1. Pt7Pd (Fm-3m), at 3 GPa: PBEsol mean density of states in a window of roughly ±0.2 eV centred on E$_F$ 1.792 states/eV per atom
2. InCuO (Cmme), at 2.5 GPa: PBEsol mean density of states in a window of roughly ±0.2 eV centred on E$_F$ 0.116 states/eV per atom
3. Hf$_2$ZrVN$_4$ (Pmmm), on the lattice of Hf2ZrTiN4: optB86b-vdW mean density of states in a window of roughly ±0.2 eV centred on E$_F$ 0.522 states/eV per atom, highest spin moment of any atom 0.000 μ_B
4. Fe2Co3 (P3m1), -2% uniaxial strain along [0001]: r²SCAN mean density of states in a window of roughly ±0.2 eV centred on E$_F$ 0.920 states/eV per atom, spin polarization P close to the Fermi level -72.93 %, highest spin moment of any atom 2.791 μ_B, energy relative to the unstrained structure 5.083 meV/atom, uniaxial stress (+ tensile, − compressive) -6.209 GPa
5. CoSn$_4$ (P4/nbm), +1% biaxial strain in the (001) plane: AM05 (remark: doubtful) mean density of states in a window of roughly ±0.2 eV centred on E$_F$ 0.431 states/eV per atom, energy relative to the unstrained structure 2.565 meV/atom
6. Co$_4$NiPt$_4$Cu (Cm), at 4.5 GPa: HSE12s mean density of states in a window of roughly ±0.2 eV centred on E$_F$ 0.320 states/eV per atom, spin polarization P close to the Fermi level -21.26 %, highest spin moment of any atom 2.494 μ_B
7. WRu$_3$ (Imm2): SCAN mean density of states in a window of roughly ±0.2 eV centred on E$_F$ 0.771 states/eV per atom, Fermi-surface average of v$_F$ 4.982 10⁵ m/s
8. Sr$_2$Pt$_4$AgSb$_3$ (P$\bar{4}$m2), -4.5% uniaxial strain along [001]: HSE06 mean density of states in a window of roughly ±0.2 eV centred on E$_F$ 0.318 states/eV per atom
9. VMoMnGe (F-43m): LDA (remark: not the ground state) mean density of states in a window of roughly ±0.2 eV centred on E$_F$ 0.945 states/eV per atom, Fermi-surface average of v$_F$ 2.715 10⁵ m/s, highest spin moment of any atom 0.011 μ_B
10. TiSnS2Se2 (Cm), -2.4% uniaxial strain along [010]: TM mean density of states in a window of roughly ±0.2 eV centred on E$_F$ 0.189 states/eV per atom
11. CaRhH$_6$ (R$\bar{3}$m): r²SCAN mean density of states in a window of roughly ±0.2 eV centred on E$_F$ 0.155 states/eV per atom
12. PaAsSe (P4/nmm): mBEEF mean density of states in a window of roughly ±0.2 eV centred on E$_F$ 1.125 states/eV per atom, highest spin moment of any atom 1.111 μ_B
13. Ta2SnS4Se2 (P3m1), +1.2% biaxial strain in the (0001) plane: vdW-DF-cx mean density of states in a window of roughly ±0.2 eV centred on E$_F$ 0.702 states/eV per atom
14. MgHfNi$_4$ (F$\bar{4}$3m), -1.2% biaxial strain in the (001) plane: optB86b-vdW mean density of states in a window of roughly ±0.2 eV centred on E$_F$ 0.691 states/eV per atom, energy relative to the unstrained structure 2.823 meV/atom, average of the two in-plane principal stresses (tension taken as positive) -2.923 GPa
15. Nb$_2$Mo$_2$CN$_3$ (P3m1): PBEsol mean density of states in a window of roughly ±0.2 eV centred on E$_F$ 0.400 states/eV per atom
16. Zr$_2$Ta$_2$C$_3$ (C2/m), at 4.5 GPa: OFR2 mean density of states in a window of roughly ±0.2 eV centred on E$_F$ 0.289 states/eV per atom